First-principles data

BaY4Au5 in P4/mmm; r2SCAN; resistivity times mean free path along worst axis: 36.7 ×10⁻¹⁶ Ω m²
rhombohedral CuTi2S4; r2SCAN; resistivity times mean free path along worst axis: 59.9 ×10⁻¹⁶ Ω m²; spin polarisation of current: 73 %